{"compound": "S₆SeTeTi₄", "space_group": "Pm", "method": "PET-MAD-S 1.6 (machine-learned potential)", "remark": "doubtful: it includes the strain energy of another functional's geometry", "formation enthalpy [eV atom⁻¹]": -1.41}
{"compound": "O₂SnZn", "space_group": "P4mm", "method": "LDA", "remark": "doubtful: it includes the strain energy of another functional's geometry", "formation enthalpy [eV atom⁻¹]": -1.33}